Relaxed structures from a DFT study of Tl on Si's site at the Frank partial of interstitial type in Si (Fd-3m)

They can include metastable forms and reference structures, such as a clean host or a free molecule. Learned potentials proposed many of the starting structures, and made any amorphous part.

The defect in the dipole's cell (Si623Tl, charge -1), relaxed in r2SCAN:
624
Lattice="20.0514 -20.3168 -0.0005 20.2121 20.3168 -0.0013 0 0 15.3992" pbc="T T T"
Si 25.351 -12.399 0.016
Si 18.643 -9.761 0.017
Si 14.112 -9.162 0.006
Si 20.892 -9.013 0.036
Si 14.135 -6.77 0.043
Si 25.562 6.79 0.039
Si 18.8 9.02 0.035
Si 25.583 9.182 0.002
Si 21.048 9.771 0.014
Si 14.338 12.398 0.017
Si 25.366 -10.058 0.051
Si 27.65 -9.532 0.093
Si 27.649 -7.154 0.104
Si 20.92 -6.661 0.072
Si 29.928 -6.625 0.086
Si 23.199 -5.974 0.09
Si 16.369 -5.897 0.065
Si 29.955 -4.258 0.098
Si 23.25 -3.595 0.127
Si 16.385 -3.518 0.114
Si 25.535 -2.882 0.145
Si 11.802 -2.811 0.119
Si 18.664 -2.738 0.122
Si 21.035 2.75 0.119
Si 27.857 2.875 0.064
Si 23.312 3.534 0.106
Si 16.451 3.603 0.134
Si 23.328 5.914 0.06
Si 16.495 5.979 0.094
Si 9.776 6.559 0.126
Si 18.774 6.669 0.073
Si 12.041 7.137 0.112
Si 12.04 9.516 0.092
Si 14.323 10.054 0.053
Si 18.713 -0.365 0.186
Si 25.454 -0.449 0.2
Si 20.988 0.377 0.183
Si 27.647 0.411 0.244
Si 14.165 2.893 0.162
Si 9.756 4.163 0.173
Si 14.176 0.473 0.276
Si 11.916 -0.295 0.423
Si 8.3 -1.34 1.475
Si 6.013 -1.136 1.601
Si 33.609 1.138 1.639
Si 31.304 1.309 1.56
Si 35.829 -1.943 1.748
Si 33.713 -1.123 1.676
Si 5.952 1.125 1.657
Si 3.842 1.955 1.743
Si 37.804 1.977 1.743
Si 22.087 18.349 1.736
Si 19.74 -19.148 1.758
Si 17.55 -15.998 1.843
Si 6.39 -4.768 1.841
Si 8.508 -3.635 1.841
Si 31.159 3.627 1.848
Si 33.28 4.772 1.845
Si 22.132 16.008 1.836
Si 19.939 19.158 1.756
Si 24.114 -16.062 1.87
Si 19.745 -15.207 1.858
Si 26.439 -13.254 1.941
Si 13.066 -13.214 1.873
Si 19.744 -12.877 1.899
Si 15.25 -12.233 1.891
Si 21.978 -12.152 1.919
Si 15.268 -9.874 1.927
Si 10.807 -9.571 1.894
Si 17.497 -9.018 1.946
Si 10.86 -7.195 1.889
Si 33.33 -4.732 1.9
Si 35.623 -4.246 1.869
Si 6.358 4.738 1.897
Si 28.837 7.213 1.891
Si 22.197 9.032 1.942
Si 28.89 9.589 1.892
Si 24.425 9.891 1.922
Si 17.706 12.154 1.917
Si 24.434 12.248 1.886
Si 19.941 12.884 1.896
Si 26.619 13.223 1.866
Si 13.253 13.257 1.941
Si 19.937 15.216 1.855
Si 28.739 -10.444 2.023
Si 22 -9.819 1.958
Si 24.274 -9.198 1.979
Si 31.005 -7.509 2.026
Si 24.294 -6.839 2.011
Si 17.519 -6.656 1.985
Si 26.568 -6.228 2.032
Si 12.978 -6.027 1.97
Si 19.782 -5.881 2.002
Si 12.971 -3.592 2.034
Si 19.82 -3.517 2.042
Si 15.23 -2.735 2.046
Si 24.47 2.753 2.037
Si 19.884 3.529 2.041
Si 26.725 3.613 2.024
Si 19.917 5.893 2.001
Si 26.72 6.046 1.967
Si 13.108 6.204 2.041
Si 22.179 6.67 1.982
Si 15.388 6.825 2.016
Si 8.692 7.494 2.036
Si 15.41 9.189 1.98
Si 17.686 9.818 1.957
Si 10.957 10.432 2.022
Si 26.63 -3.831 2.053
Si 28.95 -3.384 2.059
Si 22.11 -2.787 2.057
Si 22.14 -0.411 2.115
Si 17.572 0.422 2.118
Si 17.596 2.798 2.061
Si 10.79 3.155 2.133
Si 13.07 3.798 2.078
Si 15.306 -0.34 2.173
Si 24.409 0.359 2.153
Tl 28.698 -0.816 2.308
Si 10.877 0.718 2.423
Si 8.826 -0.069 3.336
Si 5.035 -1.927 3.547
Si 30.92 0.105 3.522
Si 32.562 -1.576 3.631
Si 7.153 1.595 3.577
Si 34.632 1.935 3.566
Si 20.755 -18.344 3.686
Si 2.881 -1.159 3.651
Si 36.835 -1.144 3.673
Si 2.842 1.154 3.667
Si 36.792 1.17 3.655
Si 18.923 18.356 3.684
Si 20.825 -16.002 3.778
Si 23.042 -15.264 3.798
Si 16.452 -15.23 3.771
Si 23.073 -12.951 3.84
Si 16.422 -12.906 3.811
Si 18.636 -12.099 3.827
Si 11.958 -10.225 3.819
Si 9.711 -6.539 3.803
Si 5.185 -4.216 3.756
Si 9.732 -4.15 3.788
Si 32.254 -3.868 3.825
Si 7.442 3.88 3.818
Si 29.963 4.19 3.797
Si 34.494 4.228 3.758
Si 29.994 6.572 3.808
Si 32.119 7.732 3.801
Si 25.582 9.181 3.85
Si 27.743 10.249 3.816
Si 21.053 12.112 3.824
Si 27.79 12.613 3.795
Si 23.266 12.921 3.806
Si 16.615 12.958 3.839
Si 23.228 15.243 3.766
Si 16.644 15.273 3.797
Si 18.86 16.013 3.775
Si 25.354 -12.395 3.867
Si 25.37 -10.053 3.902
Si 18.646 -9.757 3.867
Si 27.655 -9.524 3.945
Si 14.114 -9.157 3.854
Si 20.895 -9.008 3.886
Si 14.137 -6.766 3.891
Si 20.927 -6.655 3.923
Si 23.207 -5.965 3.939
Si 16.37 -5.895 3.914
Si 23.331 5.912 3.91
Si 16.495 5.979 3.943
Si 18.774 6.669 3.922
Si 25.563 6.791 3.888
Si 18.799 9.02 3.884
Si 12.04 9.517 3.945
Si 21.048 9.771 3.863
Si 14.322 10.054 3.903
Si 14.337 12.398 3.867
Si 27.657 -7.142 3.956
Si 29.933 -6.593 3.983
Si 29.952 -4.213 4.017
Si 23.268 -3.584 3.974
Si 16.387 -3.516 3.963
Si 25.564 -2.867 3.988
Si 11.802 -2.811 3.968
Si 18.665 -2.736 3.97
Si 18.716 -0.364 4.033
Si 20.992 0.376 4.03
Si 21.039 2.749 3.969
Si 14.165 2.893 4.012
Si 27.885 2.879 3.991
Si 23.316 3.532 3.956
Si 16.451 3.604 3.983
Si 9.755 4.163 4.023
Si 9.775 6.559 3.976
Si 12.041 7.137 3.962
Si 25.576 -0.429 4.106
Si 14.175 0.473 4.125
Si 11.915 -0.295 4.273
Si 27.797 0.447 4.399
Si 8.3 -1.339 5.324
Si 6.012 -1.136 5.45
Si 31.455 1.399 5.406
Si 5.951 1.125 5.507
Si 33.727 1.15 5.507
Si 19.74 -19.146 5.606
Si 35.868 -1.95 5.615
Si 33.767 -1.114 5.552
Si 3.841 1.955 5.592
Si 37.804 1.98 5.59
Si 22.085 18.351 5.585
Si 19.937 19.159 5.605
Si 24.113 -16.062 5.72
Si 17.552 -15.994 5.691
Si 19.748 -15.203 5.707
Si 13.08 -13.197 5.723
Si 19.749 -12.871 5.748
Si 15.261 -12.224 5.742
Si 10.808 -9.568 5.741
Si 10.861 -7.193 5.737
Si 6.389 -4.768 5.69
Si 33.334 -4.733 5.747
Si 35.63 -4.249 5.723
Si 8.507 -3.635 5.69
Si 31.191 3.686 5.702
Si 6.358 4.738 5.747
Si 33.309 4.796 5.699
Si 28.837 7.222 5.74
Si 28.891 9.595 5.741
Si 24.434 12.248 5.735
Si 19.941 12.885 5.745
Si 26.619 13.223 5.715
Si 19.937 15.216 5.704
Si 22.131 16.01 5.685
Si 26.439 -13.254 5.791
Si 21.984 -12.143 5.768
Si 15.271 -9.868 5.776
Si 22.01 -9.807 5.807
Si 24.286 -9.179 5.829
Si 17.499 -9.015 5.795
Si 17.52 -6.654 5.835
Si 12.979 -6.027 5.819
Si 19.916 5.893 5.849
Si 26.716 6.069 5.827
Si 22.178 6.67 5.83
Si 22.197 9.032 5.791
Si 15.41 9.189 5.83
Si 17.685 9.819 5.806
Si 24.425 9.891 5.771
Si 17.706 12.154 5.766
Si 13.255 13.257 5.793
Si 28.74 -10.443 5.874
Si 31.008 -7.516 5.889
Si 24.313 -6.814 5.861
Si 26.594 -6.194 5.882
Si 19.782 -5.88 5.851
Si 26.635 -3.782 5.913
Si 12.971 -3.592 5.882
Si 19.82 -3.517 5.889
Si 28.911 -3.129 5.949
Si 22.109 -2.788 5.901
Si 15.231 -2.735 5.895
Si 24.471 2.75 5.886
Si 17.596 2.798 5.909
Si 19.884 3.529 5.889
Si 26.715 3.639 5.89
Si 13.069 3.798 5.927
Si 13.107 6.204 5.891
Si 15.387 6.826 5.865
Si 8.692 7.495 5.886
Si 10.959 10.428 5.879
Si 22.127 -0.414 5.965
Si 15.307 -0.341 6.021
Si 17.572 0.422 5.964
Si 24.397 0.351 5.997
Si 10.79 3.155 5.982
Si 28.836 -0.677 6.284
Si 10.875 0.718 6.272
Si 8.824 -0.068 7.186
Si 30.875 0.099 7.229
Si 5.034 -1.926 7.397
Si 7.15 1.595 7.427
Si 34.685 1.948 7.445
Si 20.754 -18.343 7.536
Si 32.54 -1.578 7.454
Si 2.879 -1.159 7.501
Si 36.86 -1.143 7.536
Si 2.841 1.155 7.517
Si 36.831 1.171 7.523
Si 18.942 18.353 7.544
Si 20.826 -16 7.628
Si 23.043 -15.263 7.648
Si 16.465 -15.223 7.625
Si 5.185 -4.216 7.605
Si 9.731 -4.15 7.637
Si 29.959 4.179 7.645
Si 34.51 4.238 7.616
Si 32.118 7.726 7.649
Si 27.789 12.615 7.645
Si 23.228 15.244 7.615
Si 16.647 15.271 7.65
Si 18.863 16.011 7.627
Si 16.428 -12.902 7.663
Si 23.075 -12.949 7.69
Si 25.355 -12.392 7.716
Si 18.64 -12.096 7.678
Si 11.955 -10.227 7.668
Si 18.648 -9.756 7.717
Si 14.113 -9.16 7.703
Si 20.897 -9.008 7.735
Si 14.135 -6.768 7.741
Si 9.711 -6.539 7.652
Si 32.252 -3.868 7.667
Si 7.442 3.88 7.668
Si 29.984 6.566 7.656
Si 25.555 6.802 7.742
Si 18.799 9.02 7.733
Si 25.578 9.189 7.703
Si 21.047 9.772 7.712
Si 27.742 10.252 7.665
Si 21.053 12.113 7.673
Si 14.339 12.398 7.718
Si 23.265 12.924 7.654
Si 16.618 12.957 7.691
Si 25.373 -10.048 7.751
Si 27.658 -9.518 7.793
Si 27.656 -7.134 7.805
Si 20.924 -6.657 7.772
Si 29.92 -6.552 7.813
Si 23.204 -5.968 7.789
Si 16.369 -5.897 7.763
Si 29.937 -4.15 7.846
Si 23.249 -3.592 7.825
Si 16.385 -3.517 7.812
Si 25.534 -2.88 7.847
Si 11.801 -2.812 7.817
Si 18.663 -2.737 7.818
Si 21.034 2.749 7.818
Si 27.893 2.833 7.81
Si 23.311 3.531 7.802
Si 16.449 3.603 7.831
Si 23.326 5.913 7.759
Si 16.494 5.979 7.792
Si 9.775 6.559 7.826
Si 18.773 6.669 7.77
Si 12.042 7.135 7.815
Si 12.041 9.515 7.798
Si 14.323 10.054 7.754
Si 18.709 -0.364 7.883
Si 20.982 0.376 7.877
Si 14.164 2.891 7.86
Si 9.755 4.162 7.873
Si 25.523 -0.457 7.955
Si 14.173 0.471 7.971
Si 11.913 -0.296 8.121
Si 27.784 0.312 8.125
Si 8.299 -1.339 9.173
Si 31.398 1.357 9.21
Si 6.012 -1.136 9.3
Si 33.684 1.151 9.332
Si 33.737 -1.111 9.383
Si 5.949 1.125 9.357
Si 3.839 1.955 9.444
Si 22.093 18.349 9.441
Si 19.756 -19.147 9.465
Si 17.558 -15.992 9.545
Si 6.389 -4.766 9.54
Si 8.507 -3.634 9.54
Si 35.846 -1.945 9.453
Si 37.825 1.982 9.456
Si 31.184 3.656 9.545
Si 33.302 4.787 9.548
Si 22.135 16.008 9.536
Si 19.948 19.159 9.465
Si 24.113 -16.062 9.57
Si 19.752 -15.202 9.559
Si 26.44 -13.252 9.64
Si 13.074 -13.204 9.572
Si 19.751 -12.87 9.599
Si 15.258 -12.229 9.591
Si 21.986 -12.143 9.618
Si 15.269 -9.872 9.626
Si 10.807 -9.572 9.592
Si 17.498 -9.017 9.645
Si 10.858 -7.195 9.587
Si 33.33 -4.731 9.595
Si 35.626 -4.246 9.57
Si 6.358 4.739 9.596
Si 28.834 7.217 9.59
Si 22.194 9.035 9.64
Si 28.886 9.594 9.591
Si 24.42 9.901 9.62
Si 17.709 12.152 9.617
Si 24.431 12.255 9.585
Si 19.943 12.883 9.596
Si 26.618 13.225 9.565
Si 13.253 13.259 9.64
Si 19.941 15.214 9.555
Si 28.74 -10.44 9.721
Si 22.009 -9.808 9.657
Si 24.285 -9.181 9.679
Si 31.001 -7.491 9.725
Si 24.309 -6.817 9.711
Si 17.518 -6.656 9.684
Si 26.59 -6.198 9.733
Si 12.977 -6.03 9.669
Si 19.78 -5.882 9.7
Si 12.969 -3.594 9.732
Si 19.813 -3.518 9.74
Si 15.228 -2.737 9.744
Si 24.464 2.751 9.735
Si 19.877 3.53 9.736
Si 26.723 3.615 9.723
Si 19.912 5.894 9.698
Si 26.713 6.053 9.664
Si 13.109 6.198 9.739
Si 22.173 6.672 9.677
Si 15.388 6.824 9.715
Si 8.693 7.496 9.735
Si 15.412 9.187 9.679
Si 17.687 9.817 9.656
Si 10.955 10.444 9.72
Si 26.627 -3.789 9.763
Si 28.906 -3.145 9.812
Si 22.101 -2.787 9.753
Si 22.121 -0.41 9.808
Si 17.56 0.421 9.81
Si 17.591 2.798 9.758
Si 10.79 3.154 9.832
Si 13.07 3.794 9.776
Si 15.298 -0.342 9.87
Si 24.388 0.352 9.851
Si 28.818 -0.703 10.109
Si 10.877 0.716 10.122
Si 8.826 -0.069 11.036
Si 30.856 0.082 11.064
Si 5.039 -1.927 11.249
Si 32.532 -1.584 11.298
Si 7.152 1.594 11.276
Si 34.651 1.94 11.279
Si 20.759 -18.343 11.396
Si 2.885 -1.159 11.355
Si 36.839 -1.143 11.38
Si 2.845 1.154 11.372
Si 36.805 1.171 11.364
Si 18.926 18.354 11.39
Si 20.827 -16 11.48
Si 23.044 -15.263 11.499
Si 16.459 -15.228 11.475
Si 16.424 -12.905 11.513
Si 23.075 -12.949 11.54
Si 18.637 -12.099 11.528
Si 11.952 -10.231 11.519
Si 9.71 -6.539 11.503
Si 5.186 -4.216 11.457
Si 9.731 -4.15 11.488
Si 32.248 -3.873 11.518
Si 7.442 3.88 11.517
Si 29.959 4.169 11.491
Si 34.502 4.232 11.465
Si 29.982 6.559 11.505
Si 32.116 7.722 11.5
Si 25.577 9.193 11.544
Si 27.742 10.252 11.516
Si 21.054 12.112 11.525
Si 27.788 12.616 11.495
Si 23.266 12.923 11.508
Si 16.618 12.957 11.538
Si 23.229 15.244 11.468
Si 16.648 15.271 11.495
Si 18.863 16.011 11.475
Si 25.355 -12.393 11.566
Si 25.371 -10.05 11.601
Si 18.645 -9.758 11.567
Si 27.656 -9.522 11.643
Si 14.112 -9.163 11.554
Si 20.894 -9.01 11.585
Si 14.133 -6.771 11.591
Si 20.921 -6.659 11.622
Si 23.2 -5.971 11.64
Si 16.367 -5.899 11.613
Si 23.302 3.537 11.648
Si 23.322 5.917 11.605
Si 16.495 5.978 11.643
Si 18.773 6.668 11.622
Si 25.552 6.805 11.576
Si 18.8 9.019 11.585
Si 12.041 9.511 11.634
Si 21.048 9.771 11.564
Si 14.324 10.052 11.601
Si 14.339 12.396 11.564
Si 27.654 -7.139 11.655
Si 29.919 -6.559 11.665
Si 29.934 -4.158 11.706
Si 23.243 -3.595 11.675
Si 16.382 -3.519 11.662
Si 25.528 -2.884 11.697
Si 11.802 -2.812 11.668
Si 18.658 -2.74 11.669
Si 18.695 -0.367 11.725
Si 20.962 0.378 11.714
Si 21.027 2.751 11.663
Si 27.886 2.833 11.657
Si 14.164 2.891 11.712
Si 16.45 3.603 11.682
Si 9.755 4.162 11.722
Si 9.775 6.558 11.675
Si 12.042 7.133 11.657
Si 25.512 -0.46 11.803
Si 14.174 0.471 11.825
Si 27.778 0.305 11.946
Si 11.915 -0.296 11.973
Si 8.303 -1.339 13.025
Si 31.379 1.346 13.058
Si 6.016 -1.137 13.151
Si 33.719 -1.118 13.236
Si 5.955 1.125 13.208
Si 33.666 1.144 13.177
Si 19.735 -19.147 13.313
Si 35.833 -1.946 13.304
Si 3.846 1.954 13.295
Si 37.797 1.978 13.305
Si 22.087 18.351 13.287
Si 19.939 19.158 13.309
Si 24.114 -16.063 13.42
Si 17.552 -15.996 13.395
Si 19.747 -15.205 13.409
Si 13.071 -13.208 13.423
Si 19.747 -12.874 13.449
Si 15.254 -12.232 13.441
Si 10.807 -9.572 13.444
Si 10.859 -7.194 13.438
Si 6.389 -4.768 13.391
Si 33.337 -4.738 13.441
Si 35.63 -4.249 13.416
Si 8.508 -3.635 13.391
Si 31.179 3.648 13.394
Si 6.359 4.737 13.446
Si 33.296 4.782 13.397
Si 28.834 7.214 13.439
Si 28.887 9.591 13.44
Si 24.434 12.248 13.436
Si 19.941 12.884 13.446
Si 26.619 13.223 13.417
Si 19.938 15.215 13.405
Si 22.132 16.009 13.387
Si 26.439 -13.255 13.49
Si 21.982 -12.147 13.468
Si 15.267 -9.874 13.477
Si 22.006 -9.811 13.507
Si 24.281 -9.186 13.528
Si 17.496 -9.019 13.495
Si 17.516 -6.658 13.534
Si 12.978 -6.029 13.52
Si 26.698 3.649 13.547
Si 26.702 6.069 13.5
Si 22.177 6.671 13.531
Si 22.196 9.033 13.492
Si 15.411 9.189 13.529
Si 17.686 9.818 13.506
Si 24.425 9.891 13.473
Si 17.707 12.154 13.466
Si 13.255 13.252 13.487
Si 28.738 -10.447 13.57
Si 31.009 -7.53 13.555
Si 24.305 -6.822 13.561
Si 26.586 -6.207 13.583
Si 19.778 -5.884 13.55
Si 26.619 -3.799 13.611
Si 12.97 -3.594 13.583
Si 19.812 -3.521 13.59
Si 22.098 -2.79 13.604
Si 15.23 -2.736 13.596
Si 22.088 -0.412 13.641
Si 17.594 2.798 13.61
Si 24.45 2.755 13.577
Si 19.882 3.529 13.59
Si 13.07 3.797 13.627
Si 19.916 5.893 13.55
Si 13.108 6.204 13.589
Si 15.388 6.825 13.565
Si 8.691 7.492 13.585
Si 10.96 10.418 13.559
Si 28.895 -3.153 13.664
Si 15.306 -0.341 13.723
Si 17.571 0.421 13.667
Si 24.333 0.356 13.671
Si 10.79 3.155 13.682
Si 28.797 -0.696 13.933
Si 10.877 0.718 13.973
Si 8.828 -0.069 14.887
Si 30.825 0.074 14.918
Si 5.036 -1.927 15.097
Si 32.503 -1.592 15.147
Si 7.155 1.595 15.128
Si 34.616 1.93 15.137
Si 20.755 -18.345 15.238
Si 2.881 -1.159 15.201
Si 36.837 -1.145 15.226
Si 2.842 1.154 15.218
Si 36.78 1.169 15.217
Si 18.925 18.355 15.237
Si 20.824 -16.003 15.328
Si 23.041 -15.266 15.348
Si 16.452 -15.232 15.324
Si 5.185 -4.216 15.307
Si 9.732 -4.15 15.338
Si 29.951 4.167 15.336
Si 34.494 4.224 15.315
Si 27.791 12.613 15.346
Si 23.228 15.243 15.316
Si 16.644 15.272 15.347
Si 18.86 16.012 15.325
Si 23.071 -12.953 15.39
Si 16.419 -12.909 15.363
Si 18.634 -12.102 15.378
Si 11.953 -10.231 15.37
Si 9.711 -6.539 15.353
Si 32.254 -3.889 15.36
Si 7.443 3.881 15.368
Si 29.983 6.554 15.355
Si 32.113 7.723 15.35
Si 27.744 10.249 15.367
Si 21.053 12.112 15.374
Si 23.266 12.921 15.357
Si 16.616 12.958 15.388
